Crystal & Theory & Activation barrier relative to the adsorbed reactant [eV] \\
\hline
ring-opening reaction of cyclo[CCCH$_2$CH$_2$CCCH$_2$CH]* to adsorbed CCH$_2$CH$_2$CCCH$_2$CHC over Ru(0001) & RPBE//rev-vdW-DF2 & 0.41 \\